DFT results

| crystal | case | functional | remark | XPS binding-energy shift of Si 2p from the same atom's defect-free value [eV] |
|---|---|---|---|---|
| model 2 of the SiO2/Si(001) interface | Si atom (bonded to 3 O at 1.64 to 1.65 Å and 1 Si at 2.49 Å; 1.4 Å from the defect's centre; 4.1 Å into the amorphous SiO2 from the interface) at an O vacancy (charge 0; 5.2 Å into the amorphous SiO2 from the interface) in a stack | HSE06 ΔSCF | atoms' shifts narrowly missed their lab check; one small model of the interface; the frozen core made Si's shifts 12% too large in test molecules | -0.64 |